{"formula": "RbNaMg2Sb2", "sg": "P4mm", "xc": "SG4", "remark": "doubtful", "static dielectric constant κ": 14.9}
{"formula": "Zn2CdHgS3Se", "sg": "Pm", "xc": "r²SCAN", "atomic volume [Å^3/atom]": 23.2}